{"formula": "Cd2 Mg1 S2 Se1(100) surface", "sg": "Imm2", "case": "film 8.3 angstroms in thickness", "xc": "DFT (r2SCAN)", "VBM depth below vacuum [eV]": 6.38}
{"formula": "PbAl2ZrO6", "sg": "P-3m1", "case": "(11-20) surface, 3.4 Å film", "xc": "DFT (PBEsol)", "VBM depth below vacuum [eV]": 5.17}
{"formula": "Cs4 H5 K1", "case": "thin film exposing the (112̄0) face, thickness t ≈ 9 Å (ordered-cell indices)", "xc": "DFT (PBEsol)", "VBM depth below vacuum [eV]": 2.99}
{"formula": "Ag1 Bi1 Se3 Sr1(010) surface", "sg": "P2₁/m", "case": "film 6.3 angstroms in thickness", "xc": "HLE17", "VBM depth below vacuum [eV]": 5.94}
{"formula": "Mg2 Pb1 S3", "case": "thin film exposing the (112̄0) face, thickness t ≈ 8 Å (ordered-cell indices)", "xc": "DFT (r2SCAN)", "VBM depth below vacuum [eV]": 5.10}
{"formula": "cobalt(III) chloride (CoCl₃)", "case": "neutral Cl-on-Co antisite in a sheet, supercell size: 32 atoms", "xc": "DFT (r2SCAN)", "VBM depth below vacuum [eV]": 7.15}
{"formula": "Mo4 S5 Se2 Te1", "case": "Cl substitutional on Se (site 2 of 2) in a sheet, 1 of 8 replaced", "xc": "r2SCAN+rVV10", "remark": "doubtful", "VBM depth below vacuum [eV]": 4.44}
{"formula": "Au1 Br4 Tl1", "sg": "C2/m", "case": "atomically thin sheet, layer count 2", "xc": "DFT (LDA)", "VBM depth below vacuum [eV]": 6.54}
{"formula": "Pb3 Se1 Te2(010) surface", "sg": "Pmmn", "case": "film 12.7 angstroms in thickness", "xc": "DFT (LDA)", "VBM depth below vacuum [eV]": 4.79}
{"formula": "Ba2 Ca1 Mo1 O6(010) surface", "sg": "C2/m", "case": "film 5.9 angstroms in thickness", "xc": "DFT (PBEsol)", "VBM depth below vacuum [eV]": 4.84}
{"formula": "MgI2", "sg": "R-3m", "case": "sheet, 2 layers", "xc": "r2SCAN+rVV10", "VBM depth below vacuum [eV]": 6.71}
{"formula": "Ga2 Ge1 Mg1 N4(100) surface", "sg": "I4̄2m", "case": "film 6.9 angstroms in thickness", "xc": "DFT (r2SCAN)", "VBM depth below vacuum [eV]": 5.98}